Formula	Space group	System	Method	Work function Φ [eV]
CaBi2RhO6	P21/c	(001) surface, ending in O over O and CaRh	r2SCAN	4.44
Hf<sub>3</sub>Ge<sub>2</sub>	P4/mbm, tetragonal	(001) surface, HfGe<sub>2</sub>-terminated, with 2 Hf beneath	r2SCAN	4.41
DyZn<sub>2</sub>	Imma, orthorhombic	(101) surface, terminated by 2 Zn, with Dy beneath	r2SCAN	4.50
La<sub>4</sub>Pd<sub>3</sub>Si	Pmm2, orthorhombic	(001) surface, La-terminated, with Pd, Pd, La and La beneath	r2SCAN	2.56
Zr<sub>6</sub>Ru<sub>7</sub>Al<sub>16</sub>	Fm-3m, cubic	(100) surface, terminated by 4 Al, with Zr<sub>4</sub>Ru<sub>3</sub> beneath	r2SCAN	3.94
YMn₂Ge₂(101) surface	No. 139	Ge termination above Mn	r2SCAN	4.75
Au<sub>2</sub>Al<sub>2</sub>Sn	P6<sub>3</sub>/mmc, hexagonal	(0001) surface, Au-terminated, with Al beneath	r2SCAN	4.48
Co5Ni	P-62m	(10-11) surface, ending in Co over Co, Co and Ni	r2SCAN	4.33